[r2SCAN] CdMg2CaTe4 [I4/mmm]: hole mass (harmonic mean over directions) = 0.465 m_e, shear modulus (Hill average) = 28.01 GPa, Young's modulus (Hill average) = 70.31 GPa, elastic constant C11 = 88.45 GPa, elastic constant C12 = 24.02 GPa, elastic constant C13 = 28.18 GPa
[r2SCAN+rVV10] Ge2O3 [R-3]: hole mass (harmonic mean over directions) = 0.676 m_e
[PBEsol] V2Ca2SrO8 [C2/m] (remark: doubtful: two programs disagree under PBEsol): hole mass (harmonic mean over directions) = 2.426 m_e
[r2SCAN] GaNi2Zr2Sb [I-42d]: hole mass (harmonic mean over directions) = 0.774 m_e
[PBEsol] Mg6S5Se [C222] (remark: doubtful): hole mass (harmonic mean over directions) = 0.652 m_e
[PBEsol] Be2HgZn3S6 [C2]: hole mass (harmonic mean over directions) = 0.459 m_e, shear modulus (Hill average) = 37.77 GPa, Young's modulus (Hill average) = 97.96 GPa, Poisson's ratio (Hill average) = 0.297, longitudinal speed of sound in a polycrystal = 5.319 km/s
[r2SCAN] K2SBrCl5 [I4mm]: hole mass (harmonic mean over directions) = 1.722 m_e, energy of mixing from K2SCl6 and K2SBr6 in the Fm-3m structure = 4.325 meV/atom
[r2SCAN] ThOHCl [R-3m], sheet, 2 layers: hole mass (harmonic mean over directions) = 4.371 m_e
[PBEsol] GaInS2Se [Cm] (remark: doubtful: the gap is so narrow that the bands may be inverted): hole mass (harmonic mean over directions) = 0.837 m_e
[SCAN+rVV10] ZrAg2K2Te4 [C222]: hole mass (harmonic mean over directions) = 0.604 m_e
[MS0] AuCuCs2Cl6 [I4/mmm]: hole mass (harmonic mean over directions) = 0.559 m_e
[LDA] beta-quartz germanium dioxide [P6222] (remark: doubtful): hole mass (harmonic mean over directions) = 2.980 m_e
[r2SCAN+D3(BJ)+SOC] Ga5InTe3Se3 [Cm]: hole mass (harmonic mean over directions) = 0.430 m_e
[vdW-DF3-opt2] GaBN2 [Amm2]: hole mass (harmonic mean over directions) = 1.743 m_e, highest zone-centre vibration of the computed cell = 1364 cm⁻¹
[r2SCAN+D3(BJ)] Hf3ZrCl8 [Cm] (remark: doubtful): hole mass (harmonic mean over directions) = 0.608 m_e
[AM05] Cu3La3Mg3As5P [P31m]: hole mass (harmonic mean over directions) = 0.331 m_e
[PBEsol] copper(II) tantalate [P-1] (remark: not the ground state; doubtful: the gap is so narrow that the bands may be inverted): hole mass (harmonic mean over directions) = 1.107 m_e
[PBEsol] Na2RbSbO4 [I-42m] (remark: doubtful): hole mass (harmonic mean over directions) = 3.239 m_e
[r2SCAN] Ag2BeCl4 [I-42m] (remark: doubtful): hole mass (harmonic mean over directions) = 1.693 m_e
[PBEsol] CdSrRaSb2 [Cmc21]: hole mass (harmonic mean over directions) = 0.178 m_e, shear modulus (Hill average) = 19.75 GPa, Young's modulus (Hill average) = 49.51 GPa, Poisson's ratio (Hill average) = 0.254, longitudinal speed of sound in a polycrystal = 3.079 km/s
[N12] vanadium pentoxide [P21/c], sheet, 1-layer (remark: doubtful): hole mass (harmonic mean over directions) = 6.250 m_e
[AK13] Li4SO3H4 [Pm]: hole mass (harmonic mean over directions) = 2.027 m_e
[OFR2] CdNa2GeO4 [I-4]: hole mass (harmonic mean over directions) = 2.914 m_e
[r2SCAN] AuYO2 [R-3m]: hole mass (harmonic mean over directions) = 0.583 m_e